First-principles data

Task: estimate the r2SCAN+rVV10 result for Bi$_{2}$O$_{4}$Se$_{2}$ in C2/m.
Answer: crystal density 7.04 g/cc, decomposition energy ΔE$_{d}$ (compound minus competing phases) 135 meV per atom and cohesive energy per atom 3.67 eV/atom

Task: estimate the DFT (r2SCAN) result for Ga$_{6}$CoO in P2.
Answer: crystal density 6.72 g/cc, decomposition energy ΔE$_{d}$ (compound minus competing phases) 130 meV per atom, cohesive energy per atom 3.48 eV/atom and total density of states (TDOS) at E$_{F}$ 0.24 per eV per atom

Q: What does r2SCAN+rVV10 give for Ga$_{2}$OC$_{2}$N$_{4}$ in P$\bar{3}$c1?
A: The crystal density is 4.11 g/cc, the decomposition energy ΔE$_{d}$ (compound minus competing phases) is 197 meV per atom and the cohesive energy per atom is 5.26 eV/atom.

Q: What does r2SCAN+U give for TiInF$_{4}$ in Cmc2$_{1}$?
A: The crystal density is 4.16 g/cc and the decomposition energy ΔE$_{d}$ (compound minus competing phases) is 35 meV per atom.

Q: What does DFT (r2SCAN) give for Al$_{3}$Zn$_{5}$Cu$_{2}$Ni$_{8}$Ta$_{2}$ in P4mm?
A: The crystal density is 9.14 g/cc, the decomposition energy ΔE$_{d}$ (compound minus competing phases) is 21 meV per atom, the cohesive energy per atom is 4.30 eV/atom and the total density of states (TDOS) at E$_{F}$ is 0.42 per eV per atom.

Q: What does r2SCAN+rVV10 give for AlNa$_{4}$NH$_{4}$ in P3m1?
A: The crystal density is 1.81 g/cc, the decomposition energy ΔE$_{d}$ (compound minus competing phases) is 102 meV per atom and the cohesive energy per atom is 2.72 eV/atom.

Q: What does r2SCAN+rVV10 give for ScGaTe2Se in P-3m1?
A: The crystal density is 5.11 g/cc, the decomposition energy ΔE$_{d}$ (compound minus competing phases) is 64 meV per atom and the cohesive energy per atom is 4.02 eV/atom.

Q: What does r2SCAN+rVV10 give for IrPdZn$_{2}$S$_{5}$ in P2$_{1}$?
A: The crystal density is 6.05 g/cc, the decomposition energy ΔE$_{d}$ (compound minus competing phases) is 92 meV per atom and the cohesive energy per atom is 4.04 eV/atom.